{"formula": "compressively strained SiO2/Si(001) (1.5% biaxial)", "case": "Si atom (bonded to 1 O at 1.66 Å and 3 Si at 2.28 to 2.54 Å; 1.3 Å from the defect's centre; 0.9 Å into the Si from the interface) at an O vacancy (charge 0; 0.4 Å into the Si from the interface) in a stack", "xc": "r2SCAN ΔSCF on HSE06 geometries", "remark": "atoms' shifts narrowly missed their lab check; one small model of the interface; the frozen core made Si's shifts 12% too large in test molecules", "defect-induced shift in the Si 2p binding energy of the same atom [eV]": -0.55}
{"formula": "Si0.75Ge0.25(110)/SiO2 heterostructure with the Si0.75Ge0.25 epitaxially strained to Si", "case": "Si atom (bonded to 3 O at 1.62 to 1.63 Å and 1 Si at 2.55 Å; 1.3 Å from the defect's centre; 5.3 Å into the amorphous SiO2 from the interface) at an O vacancy (charge 0; 5.5 Å into the amorphous SiO2 from the interface) in a stack", "xc": "r2SCAN ΔSCF on HSE06 geometries", "remark": "atoms' shifts narrowly missed their lab check; one small model of the interface; the frozen core made Si's shifts 12% too large in test molecules", "defect-induced shift in the Si 2p binding energy of the same atom [eV]": -0.61}
{"formula": "diamond cubic Si", "sg": "Fd-3m", "case": "Bi on Si's site next to interstitial N, charge +2, atom: Si with 1 N at 1.74 Å, 2 Si at 2.32 Å and 1 Bi at 2.77 Å, 1.7 Å from the defect", "xc": "r2SCAN ΔSCF", "remark": "such values missed their lab check; one k-point can split like atoms by about 0.3 eV; the frozen core may make Si's shifts 10 to 20% too large", "Si 2p core-electron binding energy shift (ΔCEBE) relative to the pristine lattice [eV]": 1.63, "initial-state contribution to the Si 2p core-level shift relative to the perfect crystal [eV]": 1.59, "final-state relaxation contribution to the Si 2p BE shift from the perfect-lattice value [eV]": 0.04}
{"formula": "SiO2 layer on the 4H-SiC(11-20) surface", "case": "Si atom (bonded to 3 O at 1.63 to 1.64 Å and 1 Si at 2.46 Å; 1.4 Å from the defect's centre; 3.8 Å into the amorphous SiO2 from the interface) at an O vacancy (charge 0; 4.0 Å into the amorphous SiO2 from the interface) in a stack", "xc": "HSE06 ΔSCF", "remark": "atoms' shifts narrowly missed their lab check; one small model of the interface; the frozen core made Si's shifts 12% too large in test molecules; includes this model's interface dipole", "shift in the silicon 2p core-electron binding energy from its mean inside the pristine 4H-SiC [eV]": 1.94}